Calculated properties

tetragonal ordered Rb2Se0.5Te0.5 [No. 123] (at the lattice parameters of K4SeTe) was studied in GW (G0W0 from r2SCAN), where its calculated smallest direct gap equals 3.688 eV.